First-principles data

Within GGA-PBE, a free-standing 2D crystal of ordered W₀.₇₅Mo₀.₂₅S₂ (in-plane uniaxial ε = +2%, ⊥ shortest lattice translation, other dimensions kept constant) is found to have an ionization energy of 5.6 eV.